Calculated properties

a 4-atom Ni cluster on α-cristobalite SiO2(101) with 4.9 F per nm²
functional: r2SCAN+rVV10
remark: this method missed its lab check; reactions weren't searched for, so a lower one may exist
energy of a form that breaks surface bonds, relative to the lowest intact form: 0.07 eV